DFT results

Task: estimate the DD-PBE0 on HSE06 geometries result for the (Sc_Hf–C_O) defect complex in HfZrO4 (hafnium zirconate) (Pc, monoclinic) (polar orthorhombic phase, Hf and Zr in alternate (001) planes, charge +2, spin 1/2, on the O site with 1 Hf and 2 Zr at a mean 2.11 Å, about C1 symmetry, nucleus: Zr with 7 O at 2.09 to 2.26 Å, 3.21 Å from the atom with the most spin) (remark: the sign means little, as η is near 1).
Answer: quadrupolar coupling constant of ⁹¹Zr 20.9 MHz

Q: What does hybrid DFT (HSE06) give for C on O's site next to Ge on Zr's site in monoclinic ZrO2 (P21/c) (charge -1, spin 1/2, on the O site with 4 Zr at a mean 2.21 Å, about C1 symmetry, nucleus: Zr with 6 O at 2.07 to 2.29 Å and 1 C at 2.50 Å, 2.5 Å from the atom with the most spin) (remark: this charge is never the stable one)?
A: The quadrupolar coupling constant of ⁹¹Zr is -27.2 MHz, the asymmetry parameter of the electric-field-gradient (EFG) tensor is 0.13, the atomic spin population (Voronoi partitioning) is 0.012 electrons, the integrated s spin density inside the atomic PAW sphere is 0.001 electrons, the spin-up minus spin-down p occupation in the atom's PAW sphere is 0.001 electrons and the atomic d spin population ρd (PAW sphere) is 0.004 electrons.